{"formula": "β-Si₃N₄(101̄0) surface with NH₂ and NH densities of 4.5 and 4.5 per nm², after 6.0 HF per nm² were adsorbed", "case": "reaction HF(g) → HF(surface, split or whole), in-plane supercell area: 1.32 nm2", "xc": "r2SCAN+rVV10", "remark": "not checked against measurements", "mean reaction energy (from zero up to this coverage) [eV]": -1.43, "mean reaction energy (from 4.5 per nm² up to this coverage) [eV]": -1.11}
{"formula": "clean hexagonal La₂O₃(0001) surface", "case": "ligand transfer O* + Hacac → O-H* + acac*, which hands acac to a top La atom (originally bonded to 6 O), in-plane supercell area: 1.20 nm2", "xc": "r2SCAN+rVV10", "Bader charge of the reacting La atom at the transition state [e]": 2.11, "Bader charge of the reacting H atom at the transition state [e]": 0.66}